formula	space group	theory	result
hexagonal RuSb₃Zr₅	P6₃/mcm, no. 193	DFT-r2SCAN	net magnetic moment 0.00 μB per atom
orthorhombic GeP₄Sr₂	Fdd2, no. 43	DFT-r2SCAN	net magnetic moment 0.00 μB per atom
monoclinic I₇WZr	Cm, no. 8	r2SCAN+rVV10	density 5.46 g/cm³; energy above competing phases 61 meV/atom; cohesive energy 3.33 eV/atom
monoclinic AgBF₅	C2/c, no. 15	DFT-r2SCAN	largest atomic moment 0.49 μB; magnetisation 0.00 T; lead of parallel spins over the best other order -92 meV per magnetic atom
Au3TeI	R3m	r2SCAN+D4	density 8.79 g/cm³; energy above competing phases 189 meV/atom
tetragonal B₂GaV₅	I4/mcm, no. 140	DFT-r2SCAN	volume 11.4 Å³ per atom
tetragonal InKMgSb₂	I4̄m2, no. 119	r2SCAN+rVV10	Debye mean of the sound speeds 1.56 km/s; highest sound speed in any direction 3.88 km/s; lowest sound speed in any direction 0.94 km/s; acoustic impedance of a polycrystal 12.9 MRayl; least lattice thermal conductivity at 300 K by Cahill's model 0.32 W/(m K)
orthorhombic CsF₆V₂	Imma, no. 74	r2SCAN+U	largest atomic moment 2.02 μB; magnetisation 0.40 T; size of the spin polarisation at Fermi level 100 %; lead of parallel spins over the best other order 15 meV per magnetic atom
Pt3Si2S6	R-3m	r2SCAN+rVV10	density 4.59 g/cm³; energy above competing phases 240 meV/atom; cohesive energy 4.64 eV/atom
cubic IPSr₂	Fd3̄m, no. 227	HSEsol	formation energy -1.59 eV per atom
V3ReOs4Si	R-3	DFT-r2SCAN	volume 13.5 Å³ per atom
VPSe3	P312	r2SCAN+rVV10	volume 21.3 Å³ per atom